Calculated properties

| crystal | method | remark | log10 of the forward rate constant in s⁻¹ (200 °C, per site at unit coverages) | log10 of the forward rate constant in s⁻¹ (300 °C, per site at unit coverages) | log10 of the forward rate constant in s⁻¹ (400 °C, per site at unit coverages) | log10 of the backward rate constant in s⁻¹ (300 °C, per site at unit coverages) |
|---|---|---|---|---|---|---|
| elementary step *MoO2Br2 + *AlH2 → *AlH2Br + *MoO2Br on the Mo(110) surface | harmonic transition-state theory on optB88-vdW//rev-vdW-DF2 | the same calculation in rev-vdW-DF2 missed its lab check on barriers; only an estimate, as no saddle converged | 4.4 | 5.8 | 6.7 | 7.4 |